Cd3ZnSe2Te2 (Cmm2, No. 35) was studied in PBEsol, where its energy of formation equals -0.47 eV per atom.